- amorphous Al2O3 with 7.2 OH per nm², bis(ethylbenzene)molybdenum adsorbed on a full inhibitor layer of bis(dimethylamino)dimethylsilane (bound by SiMe2(NMe2)2 + H* → SiC4H12N* + C2H7N; 1.8 per nm²), 1.11 nm² cell, gas at 10 Pa: transition-state theory on optB88-vdW//r²SCAN+rVV10 (remark: not checked against measurements; crowded by its periodic images; one patch of a glass that a learned potential made; the slab has a lower form; with estimated vibrations) log10(equilibrium coverage) of the molecularly adsorbed species at 250 °C, as a fraction of sites and with reactions neglected -5.1
- clean copper (111) surface, H2O adsorbed on a full inhibitor layer of pyrrole (bound by pyrrole → C4H4N* + ½ H2; 4.0 per nm²), 1.48 nm² supercell, gas pressure 10 Pa: transition-state theory on r²SCAN+rVV10 (remark: this method missed its lab check on layers' densities and losses; includes a rearrangement of the surface) log10(equilibrium coverage) of the molecularly adsorbed species at 250 °C, as a fraction of sites and with reactions neglected -7.8
- bare TiN(100), trimethylaluminium adsorbed, 1.16 nm² cell, gas at 10 Pa: transition-state theory on r²SCAN+rVV10 (remark: not checked against measurements) log10(equilibrium coverage) of the molecularly adsorbed species at 250 °C, as a fraction of sites and with reactions neglected 0.0
- bare Ru(0001), HfCl4 adsorbed on a full inhibitor layer of trimethylamine (bound by NMe3 → C3H8N* + ½ H2; 3.2 per nm²), 1.57 nm² cell, gas at 10 Pa: transition-state theory on rev-vdW-DF2//r²SCAN+rVV10 (remark: not checked against measurements; it binds more strongly between the inhibitors; rates may be too high at low temperature; with estimated vibrations) log10(equilibrium coverage) of the molecularly adsorbed species at 250 °C, as a fraction of sites and with reactions neglected -9.8
- bare Mo(110), H2 adsorbed on a full inhibitor layer of hexafluoroacetylacetone (enol) (bound by Hhfac → C5HO2F6* + ½ H2; 2.6 per nm²), 1.54 nm² cell, gas at 10 Pa: transition-state theory on rev-vdW-DF2//r²SCAN+rVV10 (remark: r2SCAN+rVV10 missed its lab check on layers' densities and losses) log10(equilibrium coverage) of the molecularly adsorbed species at 250 °C, as a fraction of sites and with reactions neglected -7.2
- pristine Si$_{0.5}$Ge$_{0.5}$(100) with tilted dimers in a p(2×2) arrangement, Ge2H6 adsorbed, 1.22 nm² supercell, gas pressure 10 Pa: transition-state theory on HSE06-D3(BJ)//r²SCAN+rVV10 (remark: not checked against measurements; one random arrangement of the alloy) log10(equilibrium coverage) of the molecularly adsorbed species at 250 °C, as a fraction of sites and with reactions neglected -4.0
- amorphous SiO2 with 4.1 OH per nm², (ethylcyclopentadienyl)(pyrrolyl)ruthenium adsorbed on a full inhibitor layer of acetic acid (bound by AcOH + OH* → C2H3O2* + H2O; 3.4 per nm²), 1.45 nm² cell, gas at 10 Pa: transition-state theory on rev-vdW-DF2//r²SCAN+rVV10 (remark: not checked against measurements; one patch of a glass that a learned potential made; the slab has a lower form; with estimated vibrations) log10(equilibrium coverage) of the molecularly adsorbed species at 250 °C, as a fraction of sites and with reactions neglected -8.8
- amorphous Si$_{3}$N$_{4}$ surface with 4.3 NH$_{2}$ nm⁻² and 4.3 NH nm⁻², H2O adsorbed on a full inhibitor layer of CF3COOH (bound by CF3COOH + NH2* → C2O2F3* + NH3; 3.4 per nm²), 1.16 nm² supercell, gas pressure 10 Pa: transition-state theory on rev-vdW-DF2//r²SCAN+rVV10 (remark: r2SCAN+rVV10 missed its lab check on layers' densities and losses; one patch of a glass that a learned potential made; the slab has a lower form) log10(equilibrium coverage) of the molecularly adsorbed species at 250 °C, as a fraction of sites and with reactions neglected -6.1
- amorphous HfO2 with 6.7 OH per nm², MoO2Br2 adsorbed, 1.19 nm² cell, gas at 10 Pa: transition-state theory on r²SCAN+rVV10 (remark: not checked against measurements; one patch of a glass that a learned potential made) log10(equilibrium coverage) of the molecularly adsorbed species at 250 °C, as a fraction of sites and with reactions neglected 0.0
- amorphous MoO3 with 4.1 OH per nm² (a model of molybdenum's native oxide), HfCl4 adsorbed on a full inhibitor layer of (dimethylamino)trimethylsilane (bound by SiMe3(NMe2) + H* → SiC3H9* + C2H7N; 2.7 per nm²), 1.46 nm² cell, gas at 10 Pa: transition-state theory on ωB97M-V//r²SCAN+rVV10 (remark: not checked against measurements; one patch of a glass that a learned potential made; with estimated vibrations) log10(equilibrium coverage) of the molecularly adsorbed species at 250 °C, as a fraction of sites and with reactions neglected -3.2
- bare C54-TiSi2(001), HfCl4 adsorbed on a full inhibitor layer of butanethiol (bound by BuSH → C4H9S* + H*; 5.1 per nm²), less one molecule per cell,, 1.57 nm² cell, gas at 10 Pa: transition-state theory on rev-vdW-DF2//r²SCAN+rVV10 (remark: not checked against measurements; it binds more strongly between the inhibitors; rates may be too high at low temperature; the slab has a lower form; with estimated vibrations) log10(equilibrium coverage) of the molecularly adsorbed species at 250 °C, as a fraction of sites and with reactions neglected -9.3
- amorphous TiO$_{2}$ with 4.1 OH/nm², bis(ethylcyclopentadienyl)ruthenium adsorbed on a full inhibitor layer of acetylacetone (enol) (bound by Hacac + OH* → C5H7O2* + H2O; 2.0 per nm²), 1.46 nm² supercell, gas pressure 10 Pa: transition-state theory on HSE06-D3(BJ)//r²SCAN+rVV10 (remark: not checked against measurements; one patch of a glass that a learned potential made; with estimated vibrations) log10(equilibrium coverage) of the molecularly adsorbed species at 250 °C, as a fraction of sites and with reactions neglected -2.8
- wurtzite CoO(0001) with 5.7 bridging OH per nm² (a model of native cobalt oxide), tetrakis(dimethylamido)hafnium adsorbed on a full inhibitor layer of acetic acid (bound by AcOH + OH* → C2H3O2* + H2O; 5.7 per nm²), 1.40 nm² supercell, gas pressure 10 Pa: transition-state theory on optB88-vdW//r²SCAN+rVV10 (remark: not checked against measurements; this method nearly closes the oxide's gap; with estimated vibrations) log10(equilibrium coverage) of the molecularly adsorbed species at 250 °C, as a fraction of sites and with reactions neglected -8.9
- hydroxylated ($\bar{1}$11) surface of monoclinic ZrO$_{2}$, with 4.5 bridging OH groups per nm², H2O adsorbed on a full inhibitor layer of aniline (bound by aniline + OH* → C6H6N* + H2O; 2.3 per nm²), 1.33 nm² supercell, gas pressure 10 Pa: transition-state theory on ωB97M-V//r²SCAN+rVV10 (remark: r2SCAN+rVV10 missed its lab check on layers' densities and losses) log10(equilibrium coverage) of the molecularly adsorbed species at 250 °C, as a fraction of sites and with reactions neglected -3.3
- bare Ir(111), aniline adsorbed, 1.02 nm² cell, gas at 10 Pa: transition-state theory on optB88-vdW//r²SCAN+rVV10 (remark: not checked against measurements) log10(equilibrium coverage) of the molecularly adsorbed species at 250 °C, as a fraction of sites and with reactions neglected 0.0
- AlN(0001), with NH2 on three in four of the top Al atoms and NH3 on the rest, bis(cyclopentadienyl)dihydridomolybdenum adsorbed, 1.00 nm² cell, gas at 10 Pa: transition-state theory on ωB97M-V//r²SCAN+rVV10 (remark: not checked against measurements; the polar slab has an unscreened field) log10(equilibrium coverage) of the molecularly adsorbed species at 250 °C, as a fraction of sites and with reactions neglected -5.9
- amorphous WO$_{3}$ surface bearing 4.1 OH groups per square nanometer, a model of the native oxide on W metal, MoCl5 adsorbed on a full inhibitor layer of (dimethylamino)trimethylsilane (bound by SiMe3(NMe2) + H* → SiC3H9* + C2H7N; 2.7 per nm²), less one molecule per cell,, 1.46 nm² supercell, gas pressure 10 Pa: transition-state theory on rev-vdW-DF2//r²SCAN+rVV10 (remark: not checked against measurements; one patch of a glass that a learned potential made; with estimated vibrations) log10(equilibrium coverage) of the molecularly adsorbed species at 400 °C, as a fraction of sites and with reactions neglected -8.6
- silicon (100)-(2×1) surface in which every dimer carries one OH group and one hydrogen atom (OH always on the same side of the row), MoO2Cl2 adsorbed on a full inhibitor layer of (dimethylamino)trimethylsilane (bound by SiMe3(NMe2) + H* → SiC3H9* + C2H7N; 3.4 per nm²), less one molecule per cell,, 1.18 nm² supercell, gas pressure 10 Pa: transition-state theory on HSE06-D3(BJ)//r²SCAN+rVV10 (remark: not checked against measurements; with estimated vibrations) log10(equilibrium coverage) of the molecularly adsorbed species at 400 °C, as a fraction of sites and with reactions neglected -7.1
- amorphous Ta$_{2}$O$_{5}$ with 4.7 OH/nm², bis(ethylcyclopentadienyl)ruthenium adsorbed on a full inhibitor layer of bis(dimethylamino)dimethylsilane (bound by SiMe2(NMe2)2 + H* → SiC4H12N* + C2H7N; 3.1 per nm²), 1.27 nm² supercell, gas pressure 10 Pa: transition-state theory on optB88-vdW//r²SCAN+rVV10 (remark: not checked against measurements; one patch of a glass that a learned potential made; the slab has a lower form; with estimated vibrations) log10(equilibrium coverage) of the molecularly adsorbed species at 250 °C, as a fraction of sites and with reactions neglected -7.4